crystal & symmetry & system & method & result \\
\hline
Nb$_{2}$MoWSe$_{8}$ & Pm & (001) in-plane biaxial strain of -2% & r2SCAN+D3(BJ) & out-of-plane strain normal to (001) 0.970 % \\
Sc$_{6}$BC & P2/m & - & WC & electronic DOS in a window of about ±0.2 eV centered on the Fermi energy 1.211 states/eV per atom \\
InGa$_{2}$ & I4/mmm & (001) in-plane biaxial strain of +2% & HSE12s & electronic DOS in a window of about ±0.2 eV centered on the Fermi energy 0.388 states/eV per atom; average band velocity magnitude at E$_{F}$ 14.35 10⁵ m/s \\
CaInAsS & R3m & - & B1WC & calculated E$_{g}$ (direct) 1.375 eV \\